At the RPBE//rev-vdW-DF2 level, Al(CH3)* on Rh(100) (periodic surface cell of 1.16 square nanometres) (remark: not checked against measurements; the surface itself rearranges; a forced packing, past saturation) shows an average formation energy per adsorbate at a coverage of 13.8 nm⁻², relative to bulk Al and gas-phase CH4 and H2 of 0.54 eV.